Computed values

formula, symmetry, method, result
W2Y5C7, "Cmmm, No. 65", r2SCAN, nearest neighbours (C–C) 1.35 Å; nearest neighbours (W–C) 2.09 Å; nearest neighbours (Y–C) 2.40 Å
Al4Ga3, "Immm, No. 71", r2SCAN, resistivity times mean free path along worst axis 6.00 ×10⁻¹⁶ Ω m²
SrCaSi4, P-3m1, r2SCAN, wavelength (dip in reflectance) 460 nm; reflectance (dip in reflectance) 38 %
Bi3In2Ca, "C2/c, No. 15", r2SCAN+rVV10, absorption of a small sphere in water (400 to 700 nm) 12 μm²/μm³; absorption of a small sphere in water (700 to 1350 nm) 2.5 μm²/μm³